DFT results

| formula | theory | remark | E_act vs. separately adsorbed reactants [eV] |
|---|---|---|---|
| step in which adsorbed CH3C(C)C(CH2)CH3 and adsorbed O react to give adsorbed CH3C(CH2)C(C)CH2 and adsorbed OH on Ru(10-15) | optB88-vdW//rev-vdW-DF2 | the same calculation in rev-vdW-DF2 missed its lab check | 1.30 |
| elementary step cyclo[C(CHCH)CCHCHCHCH]* + O* -> cyclo[C(CHCH)CCCHCHCH]* + OH* on the Mo(321) surface | rev-vdW-DF2 | this method missed its lab check | 1.05 |